DFT results

Q: What does r2SCAN give for Ir1 Li1 Pt1 Ti1 in F-43m, #216?
A: The magnetic moment is 0.0 μB per atom.

Task: estimate the HSE06 result for cubic Tl2SiF6.
Answer: magnetic moment 0.0 μB per atom

Task: estimate the r2SCAN result for Ba1 Mg4 in I4/mmm, #139.
Answer: magnetic moment 0.0 μB per atom

Q: What does r²SCAN+rVV10 give for Ba1 O3 Te1 in P21/m, #11?
A: The magnetic moment is 0.0 μB per atom.

Q: What does r2SCAN give for Li4 Rh1 in I4/mmm, #139?
A: The magnetic moment is 0.0 μB per atom.

Task: estimate the r²SCAN+rVV10 result for AlSeF in P-6m2.
Answer: magnetic moment 0.0 μB per atom

Q: What does r2SCAN give for Ag1 Ba2 H6 Li1 in P4/mmm, #123?
A: The magnetic moment is 0.0 μB per atom.

Q: What does r2SCAN give for Pb2 Sb1 Te1 in R-3m, #166?
A: The magnetic moment is 0.0 μB per atom.

Task: estimate the optB86b-vdW result for rhombohedral Sb2Se3.
Answer: magnetic moment 0.0 μB per atom

Task: estimate the r2SCAN result for N1 Nb2 in I41/amd, #141.
Answer: magnetic moment 0.0 μB per atom

Task: estimate the r2SCAN result for MgZn in P63/mmc.
Answer: magnetic moment 0.0 μB per atom

Q: What does r²SCAN+rVV10 give for Hg3 Sr1 in P4/mbm, #127?
A: The magnetic moment is 0.0 μB per atom.